Computed values

NH<sub>2</sub>/OH/NH-terminated a-Si<sub>2</sub>N<sub>2</sub>O (1.7, 3.4 and 3.4 groups/nm², respectively), etch step (*O)2Si(OH)2 + H2O(g) + H2O(g) → (*O)Si(OH)3 + *OH + H2O(g) (H2O breaking the Si-O back bond, with a second H2O as the proton's relay; once the site has reacted with 1 H2O), initial d(Si-O) = 1.61, 1.62, 1.64, 1.65 Å at the reacting Si, 1.65 Å bond broken, cell area 1.18 nm² by r²SCAN+rVV10 (remark: this method missed its lab check on barriers; a higher saddle may lie on the way; its edge-sharing tetrahedra may be unusually reactive; one patch of a glass that a learned potential made; one site of one small amorphous model; the reference surface relaxed to a lower form; the surface is metastable, as it has a lower form) → activation barrier relative to the adsorbed reactants 1.38 eV, transition state energy E<sub>TS</sub> referenced to the free reactants -0.11 eV, reverse barrier height measured from the adsorbed product state 1.21 eV
SiGe oxide etching by OH⁻(aq) (cluster Ge(OH)<sub>3</sub>-OSiH<sub>3</sub>, Ge-O bond broken), 2 additional explicit water molecules, 1 M etchant, associative mechanism by PBE0-D3(BJ)/SMD//B3LYP-D4 (remark: this method missed its lab check; the change with temperature is unreliable) → lg(k/s⁻¹) per bond from Eyring theory at 80 °C and c(etchant) = 1 mol/L 6.9